Compound & Space group & System & Functional & Remark & Result \\
\hline
HCOO(ads) on Ru(0001) precovered with cyclopentadienyl (Cp) groups at 1.3 per nm² & - & supercell area of 1.59 nm² & rev-vdW-DF2 & - & shortest bond from adsorbate O to surface Ru 2.12 Å; O-C bond length within the adsorbate 1.27 Å; C-H bond length within the adsorbate 1.11 Å \\
amorphous In-Ga-Zn-O (In:Ga:Zn = 10:1:1) & - & In atom (neighbours O at 1.99, 2.05, 2.06 and 2.07 Å; nearest metal Zn at 3.15 Å; 2.17 Å from the defect) at an O vacancy (charge +2; the missing O was bonded to 4 In; nearest metals In at 2.0 Å, In at 2.2 Å, In at 2.3 Å, In at 2.3 Å and Ga at 3.4 Å) & HSE06 ΔSCF on r2SCAN geometries & not checked against measurements; a learned potential made the glass; without the cell's charged background, about 0.2 eV higher per unit of positive charge & core-level In 3d binding-energy shift (relative to its element's mean in the defect-free film) 0.13 eV \\
gaseous HfCl(NMe2) & - & name: chloro(dimethylamido)hafnium & binary-encounter-Bethe (BEB) theory on G0W0 levels//ωB97X-D3(BJ) & not checked against measurements; the spin-orbit correction may lower a closed shell slightly too much & total electron-impact ionization cross section at 8 eV 0.635 Å²; total electron-impact ionization cross section at 10 eV 1.66 Å²; total electron-impact ionization cross section at 12 eV 2.76 Å²; total electron-impact ionization cross section at 15 eV 5.08 Å²; total electron-impact ionization cross section at 20 eV 8.94 Å²; total electron-impact ionization cross section at 30 eV 13.9 Å² \\
fluorinated bixbyite Y2O3(111), with 3.1 F per nm² & - & reaction Y* + 3 F* + 2 pyridine(g) → Y vacancy + YF3(py)2(g) (py = pyridine) at a top Y atom (originally bonded to 3 O and 3 F), 1.94 nm² cell & RPBE//r2SCAN+rVV10 & not checked against measurements & overall reaction energy per atom removed 4.25 eV \\
Al2O3 on In3GaZn2O8 (both amorphous) & - & Al atom (bonded to 4 O at 1.80 to 2.18 Å and 1 S at 2.33 Å; bonded to the added S; 1.5 Å into the amorphous Al2O3 from the interface) at an O vacancy with added S (charge 0; 0.4 Å into the amorphous Al2O3 from the interface) in a stack & HSE06 ΔSCF & atoms' shifts narrowly missed their lab check; one small model of the interface; includes a wider rearrangement of the stack; the frozen core made Al's shifts 12% off in test molecules & core-level Al 2p binding-energy shift (relative to the same atom without the defect) -0.08 eV \\
CH3NH2 adsorbed on Al/Cu-terminated θ-CuAl2(101) & - & - & rev-vdW-DF2 & - & shortest bond from adsorbate N to surface Al 2.07 Å; C-H bond length within the adsorbate 1.10 Å; C-N bond length within the adsorbate 1.49 Å; longest N-H bond length within the adsorbate 1.04 Å \\
amorphous In-Ga oxide (In:Ga = 1:5) & - & O atom (neighbours Ga at 1.88 Å (which has 5 O), Ga at 1.96 Å (5 O), In at 2.19 Å (6 O), In at 2.33 Å (6 O)), defect-free, quenched sample 4, 1 eV broadening, energy scale calibrated to ZnO's measured peak & r2SCAN with a full core hole & not checked against measurements; a learned potential made the glass & peak cross-section of the O K-edge absorption (1st of 3 peaks) 1.60 Mb; peak cross-section of the O K-edge absorption (2nd of 3 peaks) 0.68 Mb; peak cross-section of the O K-edge absorption (3rd of 3 peaks) 0.73 Mb \\
SiHI2* on CsCl-structured RuSi(110), Ru/Si-terminated, precovered with 5.1 I nm⁻² & - & supercell area of 0.97 nm² & rev-vdW-DF2 & - & shortest bond from adsorbate Si to surface Ru 2.42 Å; shortest bond from adsorbate H to surface Ru 1.72 Å; longest I-Si bond length within the adsorbate 2.50 Å; Si-H bond length within the adsorbate 1.71 Å \\
aluminum nitride & - & C dopant on a N site adjacent to a Be dopant on an Al site, charge +1, spin 1/2, about Cs symmetry, nucleus: Al with 3 N at 1.85 to 1.91 Å and 1 C at 2.23 Å, 2.23 Å from the atom with the most spin, mean of 2 alike & PBEsol on HSE06 geometries & this charge is never the stable one & quadrupole coupling eQVzz/h of ²⁷Al 11.6 MHz; net spin on the atom (in its Voronoi cell) 0.059 electrons \\
(0001)-oriented wurtzite Al0.67Sc0.33N between short-circuited titanium-terminated TiN(111) electrodes & - & 8 cation planes thick, ordered alloy with zigzag chains of the minority cation, rock-salt TiN strained to the film, abrupt single-domain model, W replacing the metal in the electrode's first plane at the top interface, P pointing away from the top interface & r2SCAN+rVV10 & not checked against measurements & mean out-of-plane polar cation-anion offset in the bulk 0.50 Å \\
amorphous Ga-Zn oxide (Ga:Zn = 5:1) & - & hydroxyl's O at interstitial H (charge -1; with two electrons trapped on metals) & r2SCAN ΔSCF & a learned potential made the glass; without the cell's charged background, about 0.2 eV higher per unit of positive charge; some sites may ionize in a larger cell; some sites aren't minima in HSE06; most sites include a lasting rearrangement of the glass & core-level O 1s binding-energy shift (relative to its element's mean in the defect-free film, mean over 36 sites) 0.78 eV; core-level O 1s binding-energy shift (relative to its element's mean in the defect-free film, lowest of 36 sites) -0.14 eV; core-level O 1s binding-energy shift (relative to its element's mean in the defect-free film, highest of 36 sites) 1.69 eV; core-level O 1s binding-energy shift (relative to its element's mean in the defect-free film, mean over the 20 sites where it's bonded to 2 Ga) 0.84 eV; core-level O 1s binding-energy shift (relative to its element's mean in the defect-free film, mean over the 6 sites where it's bonded to 2 Ga and 1 Zn) 0.66 eV; core-level O 1s binding-energy shift (relative to its element's mean in the defect-free film, mean over the 7 sites where it's bonded to 1 Ga and 1 Zn) 0.55 eV \\
clean (0001) surface of cobalt & - & surface Co atom (bonded to 9 Co, and to C of the adsorbate; level with the adsorbate-free surface's top heavy atom; one of 3 alike) beside the adsorbed product of the step AlMe3 → AlMe2* + Me*, adsorbed at an areal density of 1.19/nm² & r2SCAN ΔSCF on r2SCAN+rVV10 geometries & its lab check passed, but had no case like this; the product may have lower forms; about the mean of a spin-split line & core-level Co 2p3/2 binding-energy shift (relative to the substrate's own line) -0.07 eV; initial-state part of the Co 2p3/2 shift (relative to the substrate's own line) -0.10 eV; final-state (screening) part of the Co 2p3/2 shift (relative to the substrate's own line) 0.03 eV \\
an O vacancy in amorphous In-Hf-Zn oxide (In:Hf:Zn = 3:1:2) & - & Fermi level at the conduction band minimum, against ½O2 & r2SCAN & a learned potential made the glass; not checked against measurements & standard deviation over sites of the formation energy (charge +2) 0.58 eV \\
4H-SiC & P63mc & S on C's site next to a vacancy of Si, on the hexagonal site of C and the quasi-cubic site of Si, net spin 2 μB at charge 0 and 1 μB at charge -1 & HISS & the spin is unsure; this method missed its lab check & transition level above valence band (0/-1) 2.21 eV; transition level below conduction band (0/-1) 1.47 eV \\
aluminum antimonide & - & Ge dopant on an Al site, charge state -1, off-site Ge (interstitial–vacancy-like), free-carrier scattering neglected, defect concentration 1×10²⁰ cm⁻³ & r2SCAN + T-matrix and Boltzmann transport & this method missed its lab check on dopants that give free carriers; the defect's scattering is probably a little low & lattice thermal conductivity at 300 K (with only the defect's force-constant change) 18.5 W/(m K) \\
N-Si2 dangling bond near the polar GaN/Si3N4 interfaces & - & interface 2, GaN (000-1) (N face)/amorphous Si3N4, d = 2.5 Å into the Si3N4 & TASK & one site in one model; the same calculation in HSE06 missed its lab check & transition level above valence band of GaN (+1/0) 1.15 eV; transition level above valence band of GaN (0/-1) 1.66 eV \\
amorphous In-Ga-Zn-O (In:Ga:Zn = 1:3:2) & - & Zn atom (bonded to 4 O; 2.53 Å from the defect) at an O vacancy with one H 2.6 Å away (charge -1; as H on metal; the missing O was bonded to 1 Ga and 3 Zn; the metals nearest to the vacant site are Ga at 1.5 Å, Zn at 1.7 Å, Zn at 1.8 Å, Zn at 3.0 Å and Ga at 3.3 Å) & LAK on r2SCAN geometries & such values missed their lab check; a learned potential made the glass; metals trap two of the electrons, and in HSE06 such forms are almost never as stable as charge +1; the sign means little, as η is near 1 & quadrupole coupling C_Q of ⁶⁷Zn 21.9 MHz \\
amorphous SrTiO3 network & - & reaction Sr-O + HCl → Sr-Cl + H-O of one molecule with one Sr-O bond, at one 2.48 Å bond picked for a low transition state, with the attacked Sr bonded to 7 O, and the leaving O to 1 Ti and 3 Sr at angles of 96°, 98° and 156° to the bond, before the molecule comes & r2SCAN+rVV10 & a learned potential made the glass & Bader charge of the attacked Sr 1.65 e; Bader charge of the leaving O -1.27 e \\
clean In0.5Ga0.5As(110) & - & etch step (*AsH)(*Cl)GaCl2 → the surface without it + GaCl3(g) (GaCl3 leaving; once the site has reacted with 3 HCl), cell area 1.46 nm² & rev-vdW-DF2//r2SCAN+rVV10 & not checked against measurements; no saddle was found; the alloy is an ordered stand-in & activation barrier 1.41 eV \\
bare cubic TaN(100) & - & recoil ejection of N from the surface, outermost N held by 5 N-Ta bonds to the surface, knocked at 50° to the outward normal with a random open azimuth, 11.22 eV recoil, single trajectory, 0.77 nm² slab cell, 0 K & r2SCAN molecular dynamics & - & kinetic energy of the N along the normal (at 6.67 fs) 4.59 eV; kinetic energy of the N along the normal (at 13.05 fs) 4.78 eV; kinetic energy of the N along the normal (at 19.12 fs) 3.52 eV; kinetic energy of the N along the normal (at 28.3 fs) 1.72 eV; kinetic energy of the N along the normal (at 39.39 fs) 0.93 eV; kinetic energy of the N along the normal (at 55.92 fs) 0.59 eV \\
monoclinic hafnium oxide & P21/c & Li interstitial adjacent to a Sr dopant on a Hf site, total spin moment of 1 μB in the +2 charge state and 0 μB in the +1 charge state & DD-r2SCAN & from an extrapolated curve; such values missed their lab check & relaxation energy (charge +2, from the geometry of charge +1) 1.21 eV; Huang Rhys factor (charge +2, from the geometry of charge +1) 37 \\
alpha-alumina & - & H interstitial adjacent to a La dopant on an Al site, charge 0, spin 1/2, about C1 symmetry, nucleus: La with 9 O at 2.14 to 2.89 Å and 1 H at 2.82 Å, part of the defect, 2.82 Å from the atom with the most spin & PBEsol on HSE06 geometries & this charge is never the stable one & net spin on the atom (in its Voronoi cell) -0.002 electrons \\
Si_Ni in a-Ni50Ta50 & - & site-averaged & r2SCAN & not checked against measurements; a learned potential made the glass; only 2 sites gave a value; sites were chosen for an easy hop of the host's atom & binding energy to a neighbouring Ni vacancy (positive if they attract) -0.07 eV; barrier to hop into a neighbouring Ni vacancy 1.46 eV \\
bare CuO(111) & - & reaction Cu* + ZrCl4(g) → [1 Zr in Cu's place, with 2 Cl adsorbed]* + CuCl2(g) at a top Cu atom (originally bonded to 3 O), 1.39 nm² cell & RPBE//r2SCAN+rVV10 & not checked against measurements; a lower magnetic state may exist; its electronic state is in doubt; r2SCAN+rVV10 distorts this crystal's cell & reaction energy of the conversion -0.25 eV \\
low-cristobalite SiO2(101) with 4.9 single silanol groups per square nanometre & - & reaction O-Hf(C5H5)(NMe2)2* + N2H4 → O-Hf(C5H5)(NMe2)(NHNH2)* + HNMe2 (co-reactant's ligand exchange; following O-H* + HfCp(NMe2)3 → O-Hf(C5H5)(NMe2)2* + HNMe2; the grafted Hf is bonded to one O of the surface), 1.63 nm² supercell & ωB97M-V//r2SCAN+rVV10 & r2SCAN+rVV10 missed its lab check on barriers; a lower path may exist & activation barrier (from the adsorbed state) 1.28 eV; transition-state energy (relative to the separated reactants) 0.46 eV; reverse barrier (from the adsorbed products) 1.07 eV \\
initially bare W(110), then modified (added H: 10.6 per nm²) & - & recoil ejection of WH from the surface, kick along the outward normal to the group WH as a whole with ligands that it shared with its neighbours, which has 10 W-W, 2 W-H and 2 H-W bonds to the surface and whose W lies 1.06 Å below the highest atom, 0.85 nm² cell at 0 K & r2SCAN molecular dynamics & not checked against measurements & outward kinetic energy left to the W once it has escaped (estimated after a recoil of 11.46 eV) 0.36 eV; outward kinetic energy left to the W once it has escaped (estimated after a recoil of 15.25 eV) 4.28 eV \\
the gas-phase ligand exchange Mo(N(CH3)2)4 + AlCl3 → Mo(N(CH3)2)3Cl + Al(N(CH3)2)Cl2 & - & - & ωB97X-D3(BJ) & - & Mo-N distance (reacting bond in the first reactant) 1.93 Å; Mo-N Mayer bond order (reacting bond in the first reactant) 0.96; Hirshfeld charge on the Mo in the first reactant 0.64 e; Al-Cl distance (reacting bond in the second reactant) 2.07 Å; Al-Cl Mayer bond order (reacting bond in the second reactant) 1.27; Hirshfeld charge on the Al in the second reactant 0.54 e \\
germanium & - & substitutional Co atom, at the measured lattice, charge 0, spin 1/2, about C3v symmetry, nucleus: Ge with 4 Ge at 2.44 to 2.45 Å, 4.01 Å from the atom with the most spin, mean of 3 alike & r2SCAN on HSE06 geometries & may be spin-contaminated; the isotropic part lacks core polarization & isotropic ⁷³Ge hyperfine coupling a -16.2 MHz; axial ⁷³Ge hyperfine coupling b (A∥ = a + 2b) -1.09 MHz \\
polar o-phase (Pca21) ZrO2 (001) film with 6 layers of metal ions and vacuum on both sides & - & P ∥ c, 1×2 lateral cell, 2 OH⁻ on the positive end and 2 H⁺ on the negative end, 1 Zr replaced by Ta and 1 O replaced by N per 53 Å² cell, dopants in cation layer 1 counted from the positive face & r2SCAN+rVV10 & this method missed its lab check; includes a lasting rearrangement of the host & segregation energy from the film's middle (negative if favorable) -1.121 eV per Ta \\
a shorted capacitor of wurtzite Al0.67Sc0.33N (0001) between Mo(110) electrodes & - & 8 cation planes thick, ordered alloy with zigzag chains of the rarer cation, bcc Mo strained to fit the film, abrupt single-domain model, with Sc in place of all the outermost cations at its top interface & PBEsol with a finer k-mesh on r2SCAN+rVV10 geometries & not checked against measurements & energy difference between the polarities (polarized up minus down) 0.27 J/m² \\
β-Si3N4 (0001) with surface densities of 6.0 nm⁻² for NH2 and 6.0 nm⁻² for NH & - & Si atom (in C4H13N2Si; bonded to H and 2 N, and to N of the surface) of the adsorbed product of the step N-SiH2(NEt2)* + NH2 → N-SiH(NH2)(NEt2)* + H (earlier: SiH2(NEt2)2 binds at N-H and loses NEt2 as HNEt2), adsorbed at an areal density of 0.67/nm² & r2SCAN+rVV10 & the product may have lower forms & bond length Si-H 1.49 Å; shortest bond length Si-N 1.72 Å; longest bond length Si-N 1.73 Å; bond length Si-N (to the surface) 1.70 Å; height above the adsorbate-free surface's top heavy atom 1.5 Å \\
amorphous In-Ga-Zn oxide (In:Ga:Zn = 2:1:2) & - & O atom (bonded to 1 In, 1 Ga and 2 Zn; 3.42 Å from the defect) at interstitial H (charge -1; as a hydroxyl; nearest metals Zn at 2.6 Å, Zn at 2.7 Å, In at 2.7 Å, Ga at 3.0 Å and Zn at 3.2 Å) & HSE06 on r2SCAN geometries & such values missed their lab check; a learned potential made the glass; it may ionize in a larger cell; metals trap two of the electrons, and in HSE06 such forms are almost never as stable as charge +1; includes a lasting rearrangement of the glass & quadrupole coupling C_Q of ¹⁷O -3.82 MHz \\